With PET-MAD-S 1.6 (machine-learned potential), we obtain for ZnSiP₂ (Pmn2₁) an energy relative to the I-42d ordering of 75.11 meV atom⁻¹. With PET-OMat-S (machine-learned potential), we obtain for SiGe (P3m1) a c44 of 46.59 GPa, a Hill-averaged Poisson ratio of 0.207, a Vickers hardness HV from an empirical formula of 7.888 GPa, an aggregate compressional wave velocity VP of 6.091 km s⁻¹, a speed of sound (shear waves, polycrystal) of 3.704 km s⁻¹ and an elastic Debye temperature θD of 435.0 K.